We ran RPBE + transition-state theory with r2SCAN vibrations on the Si vacancy on Si-terminated R-3m CaSi2(0001) (ideal cut, lowest-energy termination) (remark: the same calculation in r2SCAN missed its lab check on pure metals' adatoms; this ideal face wouldn't be stable in equilibrium) and found that its base-10 logarithm of the defect diffusion coefficient (cm²/s) at 300 °C is -4.1, its log10 of the surface diffusion coefficient for mass transport times layer thickness, δD_s in cm³/s, at 100 °C for the stoichiometric crystal is -26.7, its log10 of the surface diffusion coefficient for mass transport times layer thickness, δD_s in cm³/s, at 300 °C for the stoichiometric crystal is -20.2 and its log10 of the surface diffusion coefficient for mass transport times layer thickness, δD_s in cm³/s, at 400 °C for the stoichiometric crystal is -18.3. When the Al adatom on Al-terminated θ-CuAl2(211) (unreconstructed surface, lowest-energy termination) is calculated with RPBE + transition-state theory with r2SCAN vibrations (remark: the same calculation in r2SCAN missed its lab check on pure metals' adatoms; this ideal face wouldn't be stable in equilibrium), the log10 of the defect diffusivity perpendicular to [-111] in cm²/s at 300 °C is -7.2, the common logarithm of the surface mass-transport product δD (cm³/s) across [-111] in stoichiometric material at 100 °C is -21.4, the common logarithm of the surface mass-transport product δD (cm³/s) across [-111] in stoichiometric material at 300 °C is -16.8 and the common logarithm of the surface mass-transport product δD (cm³/s) across [-111] in stoichiometric material at 400 °C is -15.6. We ran PBEsol + transition-state theory with r2SCAN vibrations on a gold vacancy (VAu) in AuAl in P21/m, #11 (β = 92°) (remark: the same calculation in r2SCAN missed its lab check on diffusion in compounds; a lower path may exist; the path runs obliquely to this direction) and found that its log10 of the defect's own diffusion coefficient in cm²/s at 300 °C across (001) is -12.7. When complex of one Al atom on an V site and one V vacancy in Al3V in I4/mmm, #139 (D0₂₂ phase) is calculated with PBEsol + transition-state theory with r2SCAN vibrations (remark: the same calculation in r2SCAN missed its lab check on diffusion in compounds; uses lower magnetic states in which it wasn't relaxed), the log10 of the defect diffusion coefficient along the c axis in cm²/s at 300 °C is -39.2. We ran PBEsol + transition-state theory with r2SCAN vibrations on the Al adatom on fcc Al(331) (bulk-terminated surface) (remark: the same calculation in r2SCAN missed its lab check) and found that its log10 of the defect diffusivity perpendicular to [-110] in cm²/s at 300 °C is -8.7, its log10[δ_s D_s (cm³/s)] across [-110] at T = 100 °C is -23.6, its log10[δ_s D_s (cm³/s)] across [-110] at T = 300 °C is -18.7 and its log10[δ_s D_s (cm³/s)] across [-110] at T = 400 °C is -17.4. We ran RPBE + transition-state theory with r2SCAN vibrations on a vacancy on the Si sublattice at the Si/Ta-terminated (11-20) facet of TaSi2 (C40) (unreconstructed surface, lowest-energy termination) (remark: the same calculation in r2SCAN missed its lab check on pure metals' adatoms; its lowest form is Si vacancy plus Si on Ta's site plus Ta on Si's site; this ideal face wouldn't be stable in equilibrium) and found that its log10 of the defect diffusivity along [001] in cm²/s at 300 °C is -16.5, its log10 of the surface mass-transport diffusivity δD (cm³/s) at 100 °C along [001], stoichiometric crystal is -48.3, its log10 of the surface mass-transport diffusivity δD (cm³/s) at 300 °C along [001], stoichiometric crystal is -34.3 and its log10 of the surface mass-transport diffusivity δD (cm³/s) at 400 °C along [001], stoichiometric crystal is -30.4. We ran r2SCAN + transition-state theory with r2SCAN vibrations on the Zr vacancy on the Si/Zr-terminated (001) surface of CrB-type ZrSi (bulk-terminated surface) (remark: this method missed its lab check on pure metals' adatoms; a lower path may exist; uses lower magnetic states in which it wasn't relaxed; this ideal face wouldn't be stable in equilibrium) and found that its log10 of the defect diffusivity perpendicular to [100] in cm²/s at 300 °C is -34.6, its common logarithm of the surface mass-transport product δD (cm³/s) across [100] in stoichiometric material at 100 °C is -69.0, its common logarithm of the surface mass-transport product δD (cm³/s) across [100] in stoichiometric material at 300 °C is -47.7 and its common logarithm of the surface mass-transport product δD (cm³/s) across [100] in stoichiometric material at 400 °C is -41.8. We ran r2SCAN + transition-state theory with r2SCAN vibrations on interstitial Al in Os2Al3 in I4/mmm (remark: this method missed its lab check on diffusion in compounds; a lower path may exist; uses lower magnetic states in which it wasn't relaxed) and found that its log10 of the defect diffusion coefficient along the c axis in cm²/s at 300 °C is -20.2.